Calculated properties

We ran DFT (PBEsol) on monoclinic Al1 O6 Sc3 (No. 6) (remark: doubtful) and found that its m_e* is 0.92 m_0.
We ran PBE+D3(BJ) on defect chalcopyrite HgGa2Se4 (I-4) and found that its m_e* is 0.11 m_0.
We ran DFT (PBEsol) on SrAl2SnO6 (I-42m) and found that its m_e* is 0.31 m_0.
We ran DFT (PBEsol) on yavapaiite-type BaGeP2O8 (C2/m) (-1% uniaxial strain along [100]) and found that its m_e* is 0.63 m_0.
When a two-dimensional structure of Ga1 Te1 (+1% uniaxial strain in its plane, at right angles to a shortest lattice vector) is calculated with DFT (PBEsol), the m_e* is 0.27 m_0.
When orthorhombic Cs1 O1 (No. 71) is calculated with optB86b-vdW, the m_e* is 0.59 m_0.
We ran optB88-vdW on trigonal ordered Zn0.5Hg0.5S (No. 156) and found that its m_e* is 0.06 m_0.
We ran r²SCAN+rVV10 on tetragonal Hf1 O6 Pb2 Sn1 (No. 123) (on the lattice of Pb2TiSnO6) (remark: doubtful) and found that its m_e* is 0.28 m_0.
When rhombohedral Cd1 Ge2 Mg1 O6 (No. 146) is calculated with DFT (PBE), the m_e* is 0.25 m_0.
When tetragonal S2 Sn1 (No. 87) (-0.75% uniaxial strain along [001]) is calculated with DFT (LDA) (remark: doubtful: the gap is so narrow that the bands may be inverted), the m_e* is 0.16 m_0.
When Zn2HfGeO6 (R3) (at 4 GPa) is calculated with DFT (PBEsol), the m_e* is 0.31 m_0.
When Rb2Mg8YLuSb8 (C2/m) is calculated with revPBE, the m_e* is 0.26 m_0.
When a two-dimensional structure of Ag1 B1 P2 S6 (+1.5% biaxial strain in its plane) is calculated with DFT (PBE), the m_e* is 0.66 m_0.
We ran revPBE+D3(BJ) on trigonal Al3 As1 P2 (No. 156) and found that its m_e* is 0.32 m_0.
When tetragonal ordered Hf0.5Ti0.5O2 (No. 113) (+1% uniaxial strain along [100]) is calculated with rev-vdW-DF2 (remark: doubtful), the m_e* is 3.76 m_0.
When monoclinic N4 Sn2 Zr1 (No. 6) is calculated with DFT (PBEsol), the m_e* is 0.24 m_0.